At the DD-RSH-CAM level, a Br dopant on a F site (Br<sub>F</sub>) in CaF<sub>2</sub> (Fm-3m) (remark: this charge state isn't settled) shows a distance from the Br atom to its nearest neighbour, F (charge +4) of 1.84 Å, a displacement of the Br atom from the lattice site (charge +4) of 0.01 Å, a distance from the Br atom to its nearest neighbour, F (charge +2) of 1.89 Å, a displacement of the Br atom from the lattice site (charge +2) of 0.22 Å, a distance from the Br atom to its nearest neighbour, Ca (charge 0) of 2.65 Å and a displacement of the Br atom from the lattice site (charge 0) of 0.01 Å.